Computed values

| Compound | Case | Theory | Remark | Quadrupole coupling C_Q of ¹⁷O [MHz] | Field-gradient asymmetry η |
|---|---|---|---|---|---|
| amorphous InGaZnO4 of low density (4.75 g/cm³) | O atom (bonded to 2 In and 1 Zn; 3.85 Å from the defect) at interstitial H (charge -1; as H on metal; nearest metals In at 1.8 Å, Ga at 2.7 Å, Zn at 2.8 Å, Ga at 3.1 Å and In at 3.3 Å) | r2SCAN | such values missed their lab check; a learned potential made the glass; usually not the lowest form at this charge | 5.36 | 0.77 |